Q: What does ωB97M-V//r2SCAN+rVV10 give for the reaction Zr(THF)* + THF(g) → Zr(THF)2* at a top Zr atom (originally bonded to 6 F) on beta-ZrF<sub>4</sub> (100) (surface area of 1.54 nm² per cell) (remark: not checked against measurements)?
A: The energy of reaction for ligand uptake is -1.07 eV.

Task: estimate the rev-vdW-DF2//r2SCAN+rVV10 result for the reaction AlH2* + F* + H2(g) → AlH3* + HF(g) at a top Al atom (originally bonded to 2 O and 2 F) on am-Al<sub>2</sub>O<sub>3</sub> with 7.2 F per nm² of surface (surface area of 1.11 nm² per cell) (remark: not checked against measurements; a state may be metastable; one patch of a glass that a learned potential made; the surface is metastable, as it has a lower form).
Answer: energy of reaction for ligand uptake 2.40 eV

Q: What does rev-vdW-DF2//r2SCAN+rVV10 give for the reaction HfCl3* + F* + HCl(g) → HfCl4* + HF(g) at a top Hf atom (originally bonded to 5 F and 1 O) on amorphous HfO2 with 6.7 F per nm² (1.19 nm² cell) (remark: not checked against measurements; a state may be metastable; one patch of a glass that a learned potential made; the surface is metastable, as it has a lower form)?
A: The energy of reaction for ligand uptake is 0.21 eV.

Task: estimate the ωB97M-V//r2SCAN+rVV10 result for the reaction Hf* + F* + HCl(g) → HfCl* + HF(g) at a top Hf atom (originally bonded to 6 F) on amorphous HfOF2 (1.39 nm² cell) (remark: not checked against measurements; one site of one small amorphous model).
Answer: energy of reaction for ligand uptake 0.25 eV

Q: What does ωB97M-V//r2SCAN+rVV10 give for the reaction Co* + Cl* + CH4(g) → Co(CH3)* + HCl(g) at a top Co atom (originally bonded to 5 Cl) on CoCl<sub>2</sub>(10-14) surface (surface area of 1.49 nm² per cell) (remark: not checked against measurements; another spin state is close in energy)?
A: The energy of reaction for ligand uptake is 2.52 eV.

Q: What does RPBE//r2SCAN+rVV10 give for the reaction AlBr2* + F* + HBr(g) → AlBr3* + HF(g) at a top Al atom (originally bonded to 5 F) on a-AlF<sub>3</sub> (surface area of 1.39 nm² per cell) (remark: not checked against measurements; a state may be metastable; one site of one small amorphous model)?
A: The energy of reaction for ligand uptake is 1.27 eV.

Task: estimate the ωB97M-V//r2SCAN+rVV10 result for the reaction In(OCH3)2* + F* + CH3OH(g) → In(OCH3)3* + HF(g) at a top In atom (originally bonded to 3 O and 3 F) on fluorinated (111) facet of bixbyite In<sub>2</sub>O<sub>3</sub> carrying 3.4 F per square nanometre (surface area of 1.78 nm² per cell) (remark: not checked against measurements).
Answer: energy of reaction for ligand uptake 0.15 eV

Q: What does HSE06-D3(BJ)//r2SCAN+rVV10 give for the reaction Ga* + NMe3(g) → Ga(NMe3)* at a top Ga atom (originally bonded to 3 F and 2 O) on fluorinated β-Ga<sub>2</sub>O<sub>3</sub> (010) surface with an F coverage of 11.6 nm⁻² (surface area of 1.37 nm² per cell) (remark: not checked against measurements; the surface is metastable, as it has a lower form)?
A: The energy of reaction for ligand uptake is -1.78 eV.

Q: What does HSE06-D3(BJ)//r2SCAN+rVV10 give for the reaction Mn* + NH3(g) → Mn(NH3)* at a top Mn atom (originally bonded to 5 Cl) on MnCl2(10-14) (1.58 nm² cell) (remark: not checked against measurements)?
A: The energy of reaction for ligand uptake is -1.03 eV.

Task: estimate the r2SCAN+rVV10 result for the reaction Ba* + F* + Sn(acac)2(g) → Ba(acac)* + SnF(acac)(g) at a top Ba atom (originally bonded to 7 F) on BaF<sub>2</sub>(111) surface (surface area of 1.48 nm² per cell) (remark: not checked against measurements).
Answer: energy of reaction for ligand uptake 0.03 eV

Q: What does RPBE//r2SCAN+rVV10 give for the reaction InCl2* + F* + HCl(g) → InCl3* + HF(g) at a top In atom (originally bonded to 6 F) on InF<sub>3</sub>(01-12) surface (surface area of 1.17 nm² per cell) (remark: not checked against measurements; a state may be metastable)?
A: The energy of reaction for ligand uptake is 0.27 eV.

Q: What does HSE06-D3(BJ)//r2SCAN+rVV10 give for the reaction Ga(CH3)2* + F* + Al(CH3)3(g) → Ga(CH3)3* + AlF(CH3)2(g) at a top Ga atom (originally bonded to 6 F) on GaF3(01-12) at its sixfold site (2.01 nm² cell) (remark: not checked against measurements; a state may be metastable)?
A: The energy of reaction for ligand uptake is -0.45 eV.

Task: estimate the ωB97M-V//r2SCAN+rVV10 result for the reaction Al(OCH3)* + F* + Si(CH3)3(OCH3)(g) → Al(OCH3)2* + SiF(CH3)3(g) at a top Al atom (originally bonded to 4 F and 2 O) on a-AlOF (surface: rebuilt, cell area: 1.39 nm²) (remark: not checked against measurements; one site of one small amorphous model).
Answer: energy of reaction for ligand uptake -0.46 eV

Task: estimate the ωB97M-V//r2SCAN+rVV10 result for the reaction La* + TMEDA(g) → La(TMEDA)* (TMEDA = tetramethylethylenediamine) at a top La atom (originally bonded to 9 F) on LaF<sub>3</sub>(0001) surface (surface area of 1.33 nm² per cell) (remark: not checked against measurements).
Answer: energy of reaction for ligand uptake -1.46 eV

Q: What does RPBE//r2SCAN+rVV10 give for the reaction Zn(PMe3)* + PMe3(g) → Zn(PMe3)2* at a top Zn atom (originally bonded to 4 F and 1 O) on fluorinated w-ZnO(10-10) (11.9 F/nm²) (surface area of 1.34 nm² per cell) (remark: not checked against measurements; a state may be metastable; the surface is metastable, as it has a lower form)?
A: The energy of reaction for ligand uptake is -1.19 eV.

Q: What does ωB97M-V//r2SCAN+rVV10 give for the reaction La(py)* + pyridine(g) → La(py)2* (py = pyridine) at a top La atom (originally bonded to 8 Cl) on LaCl<sub>3</sub>(10-10) surface (surface area of 1.96 nm² per cell) (remark: not checked against measurements; a state may be metastable)?
A: The energy of reaction for ligand uptake is -0.53 eV.